DFT results

1. W3GaAl3Ge2 (C2), (001) surface, 13.3 Å film: r²SCAN+SOC WF 4.4 eV
2. CaPtGe (Imm2), (100) facet, 10.8 Å thick film: SCAN+rVV10 WF 3.7 eV